{"compound": "Ga4SnBi2Se", "space_group": "No. 121", "method": "DFT-PBEsol", "bulk modulus B0 [GPa]": 44}
{"compound": "CdSnBiSb", "space_group": "No. 24", "method": "PET-OMAD-S (machine-learned potential)", "bulk modulus B0 [GPa]": 38}
{"compound": "LaAgZnAl2", "space_group": "No. 44", "method": "DFT-PBEsol", "bulk modulus B0 [GPa]": 82}
{"compound": "Ba2MgS2Br2", "space_group": "No. 139", "method": "PET-OMat-S (machine-learned potential)", "bulk modulus B0 [GPa]": 35}